First-principles data

beta-Ga2O3 in C2/m, Fe on Ga's site next to Li on Ga's site, in its lowest form at each charge
functional: HSE06
remark: the supercell may bias an open shell's anisotropy; not checked against measurements
lowest eigenvalue of the elastic dipole tensor in charge state 0 (positive for lattice expansion): -2.3 eV
P2 (q = 0), elastic dipole tensor eigenvalue with P1 ≤ P2 ≤ P3 (positive for expansion): 0.6 eV
elastic dipole tensor, max. principal value (q = 0, > 0 for expansion): 1.9 eV

diamond cubic Si in Fd-3m, Pt on Si's site next to interstitial Li, in its lowest form at each charge
functional: HSE06
remark: the spin is unsure
P_min (q = -1, EF at VBM), lowest principal value of the elastic dipole tensor Pij (P > 0 for expansion): -0.1 eV
intermediate principal component of the defect elastic dipole in charge state -1, Fermi energy at the valence-band maximum, positive for a defect that expands the host: 0.5 eV
largest principal elastic dipole component, q = -1, Fermi level referenced to and set at the VBM (positive sign for lattice dilation): 8.1 eV

α-aluminium oxide in No. 167, Ca–vacancy complex (CaAl–VAl), most stable geometry for each charge state
functional: HSE06
remark: not checked against measurements
P_min (q = -2, EF at VBM), lowest principal value of the elastic dipole tensor Pij (P > 0 for expansion): 19.3 eV
intermediate principal component of the defect elastic dipole in charge state -2, Fermi energy at the valence-band maximum, positive for a defect that expands the host: 24.8 eV
largest principal elastic dipole component, q = -2, Fermi level referenced to and set at the VBM (positive sign for lattice dilation): 37.3 eV

C in Fd-3m, Mg on C's site next to Si on C's site, in its lowest form at each charge
functional: DD-r2SCAN
lowest eigenvalue of the elastic dipole tensor in charge state 0 (positive for lattice expansion): 10.5 eV
P2 (q = 0), elastic dipole tensor eigenvalue with P1 ≤ P2 ≤ P3 (positive for expansion): 61.2 eV
elastic dipole tensor, max. principal value (q = 0, > 0 for expansion): 61.2 eV